Computed values

WPt intermetallic (Pmma) | HSE06 | density of states N(E) averaged over approximately EF ± 0.2 eV: 0.394 states/eV per atom | mean carrier speed at the Fermi energy: 5.677 10⁵ m/s | Voigt–Reuss–Hill shear modulus: 172.7 GPa | Hill-averaged Young's modulus: 441.7 GPa | Poisson's ratio (Voigt–Reuss–Hill average): 0.279 | longitudinal sound speed in the polycrystalline material: 5.198 km/s
CaYZn4 (Immm) | r²SCAN+SOC | density of states N(E) averaged over approximately EF ± 0.2 eV: 0.525 states/eV per atom